Calculated properties

spinel magnesium scandium selenide
functional: r2SCAN+rVV10
incompressibility: 65 GPa

Ga8SbAs7 (F-43m)
functional: HSE06 with spin-orbit coupling where it matters, at 300 K
HSE06 density-of-states hole mass mdh: 0.54 m0

CuTmBaS3 (Pnma, No. 62)
functional: HSE06
remark: 4f levels left out
calculated bandgap: 1.80 eV

EuNi2As2 (P4/nmm), (102) surface
functional: r2SCAN
surface energy γ: 0.99 J/m²

Li24CuZn7P4 (P3m1), (02-21) surface
functional: r2SCAN
surface energy γ: 0.65 J/m²

calcium zirconium sulfide (C2/m, No. 12)
functional: r2SCAN+rVV10
magnetization M: 0.00 μ_B/atom

BiPr2LaO4I4 (P4mm, No. 99)
functional: the study of doping limits (r2SCAN+rVV10, against HSE06's band edges)
n-type dopability limit below the conduction-band minimum (CBM): 0.95 eV

Ca12Te4O25 (P1, No. 1)
functional: derived from HSE06, and from the study of self-trapping (r2SCAN, with the carrier's self-interaction removed)
calculated band gap minus the self-trapped hole level depth: 2.15 eV

Al7Ti3 (C2/m, No. 12), (001) face, sites: 1
functional: RPA, on RPBE's structures
hydrogen adsorption energy in the random phase approximation: -0.22 eV
nitrogen adsorption energy in the random phase approximation: -1.01 eV
adsorption energy difference (H minus N) in the random phase approximation: 0.79 eV

PbPt4 (P4/m, No. 83)
functional: PBEsol
calculated bandgap: 0.00 eV

VMg3O4 (Pm-3m, No. 221)
functional: r2SCAN+U
calculated minimum direct band gap: 2.67 eV

In6Pd5Ni13N4 (P4/mmm, No. 123)
functional: r2SCAN
ΔHf: -0.21 eV per atom